## TaZr2W4Al in P4/mmm, no. 123
MACE-MPA-0 (machine-learned potential) results
formation energy: 0.19 eV/atom

## Fe3CoPdNi7 in Pmm2, no. 25
GGA-PBEsol results
formation energy: -0.05 eV/atom

## ordered NiGe0.25Si0.75 in R3, no. 146
r²SCAN results
formation energy: -0.28 eV/atom

## Ni2SnBi in P-6m2, no. 187
GGA-PBEsol results
formation energy: -0.18 eV/atom

## YAgOSe in R3m
MACE-MPA-0 (machine-learned potential) results
remark: doubtful: it relaxed to a cell whose proportions differ from the given one's by over 8%
formation energy: -1.64 eV/atom

## ordered CsPbCl1.5Br1.5 in P-4m2, no. 115
PET-MAD-S 1.6 (machine-learned potential) results
formation energy: -1.69 eV/atom

## ordered ZrGe0.5Si0.5O4 in C2/m, no. 12
r²SCAN results
formation energy: -2.91 eV/atom

## ScAl3O6 in R-3
SevenNet-l3i5 (machine-learned potential) results
formation energy: -3.04 eV/atom

## ordered Ba0.5Sr0.5PbO3 in P4/mmm, no. 123
GGA-PBEsol results
remark: doubtful: it includes the strain energy of another functional's geometry
formation energy: -1.74 eV/atom

## YSc2GaN4 in I4/mmm
r²SCAN results
formation energy: -1.51 eV/atom

## WC-type vanadium(III) nitride
GGA-PBE results
formation energy: -1.20 eV/atom
lab value: VN (B1, Fm-3m): formation enthalpy -217.3 kJ/mol

## ordered Hf0.25Zr0.25Ti0.5O2 in Amm2, no. 38
GGA-PBEsol results
formation energy: -3.27 eV/atom

## ZrSi3O8 in C2/m, no. 12
DFT-LDA results
remark: doubtful: it includes the strain energy of another functional's geometry
formation energy: -3.18 eV/atom

## AlHf2VO8 in I-4
GGA-PBEsol results
remark: doubtful: it includes the strain energy of another functional's geometry
formation energy: -3.13 eV/atom

## Li2PbWO6 in P4/m, no. 83
GGA-PBEsol results
formation energy: -1.66 eV/atom

## CdSnO2 in P4mm
DFT-LDA results
formation energy: -1.20 eV/atom